According to r2SCAN, Al4ZnCa3O10 (No. 29) has a magnetic moment per atom of 0.00 Bohr magnetons per atom.
According to r2SCAN, Ba(N3)Cl (P21/m) has a magnetic moment per atom of 0.00 Bohr magnetons per atom.
According to PBEsol, Ga3Ti5O (No. 193) has a magnetic moment per atom of 0.00 Bohr magnetons per atom.
According to r2SCAN, Th2C3 (thorium sesquicarbide) (No. 220) has a magnetic moment per atom of 0.00 Bohr magnetons per atom.
According to r2SCAN, Rh2Ni (No. 71) has a magnetic moment per atom of 0.56 Bohr magnetons per atom.
At the r2SCAN level, YbNi4Cd (F-43m) (remark: the magnetic order is undecided) shows a magnetic moment per atom of 0.24 Bohr magnetons per atom.
According to r2SCAN, BaCaMgP2 (P3m1) has a magnetic moment per atom of 0.00 Bohr magnetons per atom.
At the r2SCAN level, ordered Ga0.5Al0.5Sb (No. 122) shows a magnetic moment per atom of 0.00 Bohr magnetons per atom.